Computed values

PtAl(100)/MgO(100) interface
functional: r2SCAN+rVV10
shortest nearest-neighbor distance across the interface: 1.89 Å
interface dipole potential: 1.80 eV

NiSi<sub>2</sub>(110)/LaRhO<sub>3</sub>(100) interface
functional: r2SCAN+rVV10
shortest nearest-neighbor distance across the interface: 1.65 Å
interface dipole potential: 0.50 eV